{"compound": "YOs4P12", "space_group": "Im-3, #204", "system": "Os-189 Mossbauer data", "method": "DFT (r2SCAN)", "Os IS (vs. 189Ir source) [mm/s]": -0.05, "Os Mössbauer quadrupole coupling constant e²qQ [mm/s]": 15.72, "main component Vzz of the EFG tensor at Os [×10²¹ V/m²]": 22.1, "Os quadrupolar asymmetry parameter ηQ": 0.00}
{"compound": "Zr2OsPtSb2", "space_group": "I-42d", "system": "189Os Mössbauer spectrum", "method": "DFT (r2SCAN)", "Os IS (vs. 189Ir source) [mm/s]": 0.11, "Os Mössbauer quadrupole coupling constant e²qQ [mm/s]": 0.79, "main component Vzz of the EFG tensor at Os [×10²¹ V/m²]": 1.11, "Os quadrupolar asymmetry parameter ηQ": 0.00}
{"compound": "ScOsB2", "space_group": "Pnma", "system": "189Os Mössbauer spectrum", "method": "DFT (r2SCAN)", "Os IS (vs. 189Ir source) [mm/s]": -0.21, "Os Mössbauer quadrupole coupling constant e²qQ [mm/s]": 12.24, "main component Vzz of the EFG tensor at Os [×10²¹ V/m²]": 17.2, "Os quadrupolar asymmetry parameter ηQ": 0.49}